| Crystal | Symmetry | Functional | V/N [A^3/atom] |
|---|---|---|---|
| tantalum monohydride | Cccm, #66 | r²SCAN | 10.2 |